Simulation summary

Calculations on HfO2:Si (Pca2₁, Si on 6.25% of cation sites) (ε = -2% (biaxial), (001) film, Hf30Si2O64 SQS supercell, uniform P reversal, spacer and polar layers trading places) with r2SCAN meta-GGA (remark: not checked against measurements) yield a switching barrier of 56.5 meV per formula unit, an energy of the reversed state relative to the start, with the dopants left in place of 0.0 meV per formula unit and a spontaneous polarization (half the charge switched along c) of 47.5 μC/cm². Calculations on the reaction HfCl4 → HfCl3* + Cl* at a full inhibitor layer of thiophene (bound by thiophene → C4H4S*; 2.7 per nm²) on clean W(110) (1.48 nm² slab cell, gas phase at 10 Pa) with transition-state theory on r²SCAN+rVV10 (remark: not checked against measurements; from a constrained structure, not a true saddle; with estimated vibrations) yield a Arrhenius activation energy of the reaction from the adsorbed state (250 °C) of 0.31 eV, a log10 of the prefactor of the reaction from the adsorbed state in s⁻¹ (250 °C) of 13.1, a log10 of the rate constant of the reaction from the adsorbed state in s⁻¹ (250 °C) of 10.1, a log10 of the reverse rate constant in s⁻¹ (250 °C) of 11.3 and a log10 of the forward rate per site in s⁻¹, ignoring the reverse reaction (250 °C) of 3.0. Calculations on CH3C(CH3)NH(a) → CH3C(CH3)N(a) + H(a) on CoSi(100)-Co/Si with rev-vdW-DF2 (remark: not checked against measurements) yield a reaction energy (each species adsorbed separately) of 0.15 eV. Calculations on an O atom (bonded to 2 In and 3 Zn; 3.15 Å from the defect) at interstitial H (charge -1; as H on metal; nearest metals Zn at 1.7 Å, In at 1.9 Å, In at 2.9 Å, Zn at 3.1 Å and In at 3.5 Å) in amorphous In-Ga-Zn oxide (In:Ga:Zn = 5:1:3) with HSE06 on r²SCAN geometries (remark: such values missed their lab check; a learned potential made the glass; usually not the lowest form at this charge; includes a lasting rearrangement of the glass) yield a quadrupole coupling C_Q of ¹⁷O of 1.87 MHz. With r²SCAN+rVV10, we obtain for non-polar orthorhombic (Pbcn) HfO2 with Ta on 12.5% of the cation sites and N on 6.25% of the anion sites (stress-free, one quasi-random Hf28Ta4O60N4 cell) an effective coordination number of N of 2.6 and a mean bond length of N of 1.995 Å. With scalar-relativistic MP2, we obtain for an isolated pair of neutral Ge and Zr atoms (lowest electronic state found, head-on collision, by centre-of-mass energy) (remark: not checked against measurements) a distance of closest approach (at 3000 eV) of 0.4355 Å. With ωB97M-V//ωB97X-D3(BJ), we obtain for the reaction BF(OH)2(g) → B(OH)2(g) + F(g) (remark: not checked against measurements) a bond dissociation energy at 0 K of 7.26 eV. Calculations on H_i defect in amorphous In-Ga-Zn oxide, cation ratio In:Ga:Zn = 4:2:3 (site-averaged value) with HISS (remark: a learned potential made the glass; not checked against measurements; some of its traps are shallow in r2SCAN, and may ionise in a larger cell) yield an energy as a hydroxyl beside two trapped electrons less that as a hydride (charge -1) of -0.31 eV. With HSE06 on r²SCAN geometries, we obtain for an O atom (bonded to 3 In and 1 Zn; to 2 In and 2 Zn without the defect; 2.75 Å from the defect) at interstitial H (charge -1; as H on metal; nearest metals In at 1.8 Å, In at 2.0 Å, In at 2.9 Å, Zn at 3.0 Å and Zn at 3.0 Å) in amorphous InGaZnO_x (In/Ga/Zn molar ratio 1/1/2) (remark: such values missed their lab check; a learned potential made the glass; usually not the lowest form at this charge; includes a lasting rearrangement of the glass) a quadrupole coupling C_Q of ¹⁷O of -3.05 MHz. Calculations on the initial uptake of tetrakis(tert-butoxo)hafnium after the inhibitor bis(dimethylamino)dimethylsilane (100 Pa; a full layer wherever it stays) on clean Cu(111) surface versus an a-SiO2 surface with 4.1 OH groups per nm² (precursor partial pressure 10 Pa) with transition-state theory on optB88-vdW//r²SCAN+rVV10 (no better than guessing on published processes) (remark: r2SCAN+rVV10 missed its lab check on sticking probabilities; first steps on ideal surfaces, not a film's selectivity; one patch of a glass that a learned potential made; the slab has a lower form; this approach missed its lab check on selectivity; uptake on SiO2 may be too high) yield a log10 of the uptake rate on Cu(111) over that on SiO2 (150 °C) of 13.2. With r²SCAN+rVV10, we obtain for a freestanding (0001)-oriented film of wurtzite AlN (P63mc, 6 cation layers thick) ((2×2) surface cell of 33 Å², Cl⁻ added to the positive face and H⁺ to the negative face, 3 of each) (remark: not checked against measurements; sensitive to the arrangement of H; the k-mesh can miss a band edge) an ionisation energy (polarization's positive face) of 7.98 eV, an ionisation energy (polarization's negative face) of 3.54 eV, an electron affinity (polarization's positive face) of 5.22 eV, an electron affinity (polarization's negative face) of 0.78 eV and a calculated band gap (counting any surface states) of 2.8 eV. With r2SCAN meta-GGA, we obtain for an O atom (bonded to 1 In, 1 Ga and 2 Zn; 3.68 Å from the defect) at interstitial H (charge -1; as a hydroxyl; nearest metals Ga at 2.4 Å, In at 2.5 Å, Zn at 2.6 Å, In at 2.7 Å and Zn at 2.7 Å) in a-InGaZnO4 (cooling rate 270 K/ps) (remark: such values missed their lab check; a learned potential made the glass; it may ionize in a larger cell; metals trap two of the electrons, and in HSE06 such forms are almost never as stable as charge +1; includes a lasting rearrangement of the glass) a quadrupole coupling C_Q of ¹⁷O of 2.09 MHz and a field-gradient asymmetry η of 0.85. With r2SCAN meta-GGA, we obtain for an In atom (bonded to 5 O and 1 H; to 6 O without the defect; 2.20 Å from the defect) at interstitial H (charge -1; as H on metal; nearest metals In at 1.7 Å, In at 2.2 Å, Zn at 2.3 Å, Zn at 3.4 Å and In at 3.5 Å) in amorphous InGaZnO_x (In/Ga/Zn molar ratio 10/1/1) (remark: not checked against measurements; a learned potential made the glass; usually not the lowest form at this charge; includes a lasting rearrangement of the glass; without the cell's charged background, about 0.2 eV higher per unit of positive charge; with the core hole its sign may differ) an initial-state In 1s binding-energy shift (relative to its element's mean in the defect-free film) of 0.66 eV and an initial-state In 1s binding-energy shift (relative to the same atom without the defect) of 0.28 eV. With r²SCAN on r²SCAN+rVV10 geometries, we obtain for a C atom (in C2H6Si; bonded to 3 H and Si) of the adsorbed product of the step SiMe3* → SiMe2* + Me* (earlier: SiMe3(NMe2) dissociates at its bond to NMe2) on clean Ru(0001) (adsorption density 0.99 nm⁻²) (remark: the product may have lower forms) a Bader charge of C (ground state) of -0.67 e, a Bader charge of C (with the core hole, counting its charge) of -1.36 e and an adsorbate's gain of Bader electrons with the core hole (which overstates the charge transfer) of 0.87. With r2SCAN meta-GGA, we obtain for a Zn atom (bonded to 5 O; 3.02 Å from the defect) at interstitial H (charge +1; as a hydroxyl; nearest metals In at 2.5 Å, In at 2.7 Å, In at 2.7 Å, Zn at 2.8 Å and Zn at 3.0 Å) in amorphous InGaZnO_x (In/Ga/Zn molar ratio 5/1/6) (remark: not checked against measurements; a learned potential made the glass; without the cell's charged background, about 0.2 eV higher per unit of positive charge; with the core hole its sign may differ) an initial-state Zn 1s binding-energy shift (relative to its element's mean in the defect-free film) of -0.03 eV and an initial-state Zn 1s binding-energy shift (relative to the same atom without the defect) of 0.07 eV. With harmonic transition-state theory on r²SCAN+rVV10//rev-vdW-DF2, we obtain for Al(C2H5)* + H* → Al* + C2H6* on Al/Ni-terminated NiAl(110) (remark: the same calculation in rev-vdW-DF2 missed its lab check on barriers) a log10 of the forward rate constant in s⁻¹ (200 °C, per site at unit coverages) of -6.8, a log10 of the forward rate constant in s⁻¹ (300 °C, per site at unit coverages) of -3.3, a log10 of the forward rate constant in s⁻¹ (400 °C, per site at unit coverages) of -0.9 and a log10 of the backward rate constant in s⁻¹ (300 °C, per site at unit coverages) of 3.9. With HSE06 hybrid DFT, we obtain for a Li interstitial defect in monoclinic HfO2 (charge 0, spin 1/2, about C1 symmetry, nucleus: Hf with 7 O at 2.07 to 2.25 Å, 3.22 Å from the atom with the most spin) (remark: hardly checked against measurements for such a metal; this charge is never the stable one; the orbital term is left out, and may be large; the isotropic part lacks core polarization) an isotropic ¹⁷⁷Hf hyperfine coupling a of -17.8 MHz and an axial ¹⁷⁷Hf hyperfine coupling b (A∥ = a + 2b) of 5.64 MHz. Calculations on a Cl interstitial defect in alpha-Al2O3 with r2SCAN meta-GGA yield a Bader charge of the Cl atom (defect charge +3) of 0.89 e. Calculations on Al(C2H5)3 adsorbed on Al-terminated θ-CuAl2(001) precovered with 2.2 acac per nm² (1.83 nm² cell, acac: acetylacetonate) with rev-vdW-DF2 (remark: the surface itself rearranges; the layer rearranges into a higher form than its reference, and a lower one may exist; the layer has a lower arrangement that the search missed) yield a longest Al-C bond length within the adsorbate of 2.01 Å and a longest C-C bond length within the adsorbate of 1.54 Å. With r2SCAN meta-GGA, we obtain for Pd at the coincidence interface of Cu(111) with N-terminated WC-type TaN(0001) (substituting for Cu 2.9 Å from the interface plane, one solute atom per 0.66 nm², matched at 4:3 surface cells, rotated by 30°, TaN strained by -0.6% and -0.6%) (remark: not checked against measurements; an idealized interface, with no sites tried inside the TaN) a segregation energy from a substitutional site in bulk Cu (negative if bound) of 0.08 eV. Calculations on Co_i in amorphous Si2N2O (EF = E_CBM − Eg/2) with HSE06 on r²SCAN geometries (remark: not checked against measurements; a learned potential made the glass; the guest binds to a flaw of the glass in some cells) yield a most stable charge state of 0.00 e. Calculations on a substitutional Bi impurity at the Si site in 3C-SiC [F-43m] with DD-RSH-CAM (remark: a further charge may be stable; this method missed its lab check) yield a highest stable charge of 1 e and a lowest stable charge of 0.00 e. With HSE06 on r²SCAN geometries, we obtain for an O atom (bonded to 3 Zn at 1.93 to 1.97 Å) in amorphous In-Zn oxide (In:Zn = 1:1) (defect-free, quenched sample 1) (remark: such values missed their lab check; a learned potential made the glass) a quadrupole coupling C_Q of ¹⁷O of 4.57 MHz. With rev-vdW-DF2, we obtain for (CH3)3CNH adsorbate on TaSi2(10-12), Si-terminated a net Bader charge on the adsorbate of -0.72 e, a work function change on adsorption (one adsorbate per 1.53 nm²) of -0.62 eV and a highest harmonic wavenumber of the adsorbate of 3225 cm-1. With r²SCAN+rVV10, we obtain for SF4 adsorption on OH- and H-covered Si(100)-2×1, one OH and one H per dimer, all OH on the same side of the row (adsorbed as the whole molecule, 0.85 per square nanometre) (remark: at best metastable, as a reacted form is lower in r2SCAN+rVV10) a deformation energy of the surface of 0.10 eV, a deformation energy of the adsorbate of 0.09 eV, an interaction energy of the deformed adsorbate and surface of -0.71 eV, a nonlocal dispersion term of the adsorption energy of -0.22 eV, a zero-point energy change on adsorption of 0.01 eV and a highest harmonic wavenumber of the adsorbate of 842 cm-1. Calculations on a substitutional Al impurity at the Ga site paired with a N interstitial in GaN (charge -1, C1 symmetry, local vibrational mode: the 3rd highest of 8, mostly of atoms other than the defect's N and Al) with HSE06 at r²SCAN's lattice (remark: may lie within the host's longitudinal optical band) yield a harmonic wavenumber of 765 cm-1. Calculations on tetrakis(dimethylamido)hafnium adsorbed on amorphous MoO3 with an OH density of 4.1 nm⁻², as a model of native Mo oxide (1.46 nm² slab cell, gas phase at 10 Pa) with transition-state theory on rev-vdW-DF2//r²SCAN+rVV10 (remark: not checked against measurements; an electron probably moves on adsorption; one patch of a glass that a learned potential made) yield a log10 of the equilibrium fractional coverage by the intact molecule, ignoring reactions (250 °C) of -0.3. With r²SCAN on r²SCAN+rVV10 geometries, we obtain for one H2 molecule in borosilicate glass with a 4:15 molar ratio of boron to silicon (model composition Si30B8O72) (diffusion bottleneck of a single cell, in an Si6B2O8 ring, centered 2.05 Å from the closest atom of the guest-free glass, closest contact d(H–O) = 2.11 Å) (remark: not checked against measurements; the glass is a bond-switching model) a barrier to permeation (highest point of the easiest path through the glass, relative to the free gas) of 0.49 eV and a barrier to diffusion (highest point of the easiest path through the glass, relative to the lowest site) of 0.53 eV. Calculations on (cyclopentadienyl)trimethoxohafnium adsorbed on a full inhibitor layer of (dimethylamino)trimethylsilane (bound by SiMe3(NMe2) + H* → SiC3H9* + C2H7N; 2.8 per nm²) on a-SiO2 with a surface OH coverage of 4.1 per nm² (in-plane cell area 1.45 nm²) with transition-state theory on ωB97M-V//r²SCAN+rVV10 (remark: not checked against measurements; one patch of a glass that a learned potential made; the slab has a lower form; with estimated vibrations) yield a Arrhenius activation energy of molecular desorption (250 °C) of 0.73 eV, a log10 of the rate constant of molecular desorption in s⁻¹ (150 °C) of 9.6, a log10 of the rate constant of molecular desorption in s⁻¹ (250 °C) of 11.3 and a log10 of the rate constant of molecular desorption in s⁻¹ (350 °C) of 12.4. Calculations on the protolysis reaction WCl5(g) + (CH3)2NNH2(g) → W(CH3N(CH3)NH)Cl4(g) + HCl(g) with ωB97X-D3(BJ) yield a reaction entropy at 298 K and 1 bar of -28.2 J/(mol K) and a zero-point contribution to the reaction enthalpy of -11.6 kJ/mol. With PW6B95-D3(BJ)//ωB97X-D3(BJ), we obtain for the gas-phase abstraction Ir(acac)(cod) + H → Ir(cyclo[CH2CH2CHCHCH2CHCHCH])(acac) + H2 (acac: acetylacetonate, cod: 1,5-cyclooctadiene) (remark: the same calculation in ωB97M-V missed its lab check on transition metals' reaction enthalpies) a reaction enthalpy at 298 K of -58.0 kJ/mol. With r²SCAN+rVV10, we obtain for wurtzite AlN alloyed with Ti at 4.17% of the metal sites and C at 4.17% of the non-metal sites (no applied stress, one SQS realization with cell contents Al46Ti2C2N46) an effective coordination number of C of 4.0 and a mean bond length of C of 1.927 Å.